Calculated properties

conversion of surface-bound CH₃CH₂I to surface-bound C₂H₅ and one I adatom on Rh(111) with acac preadsorbed at an areal density of 1.9 nm⁻², 1.57 nm² cell, acac: acetylacetonate by harmonic transition-state theory on r²SCAN+rVV10//rev-vdW-DF2 (remark: the same calculation in rev-vdW-DF2 missed its lab check on clean surfaces' barriers; the slab's lower magnetic state isn't used) → log10(k_f/s⁻¹) at 200 °C 9.5, log10(k_f/s⁻¹) at 300 °C 10.1, log10(k_f/s⁻¹) at 400 °C 10.5, log10 of the reverse rate constant in s⁻¹ at 300 °C, per site at unit coverages -4.2
reaction Ru(C6H6)(chd)* → Ru(chd)* + C6H6* on Ru(10-15), chd: 1,3-cyclohexadiene by harmonic transition-state theory on RPBE//rev-vdW-DF2 (remark: an adsorbate's ring lies on the surface, and has nearly left its metal; no saddle, as the path falls straight to the products) → log10(k_f/s⁻¹) at 200 °C 13.0, log10(k_f/s⁻¹) at 300 °C 13.1, log10(k_f/s⁻¹) at 400 °C 13.1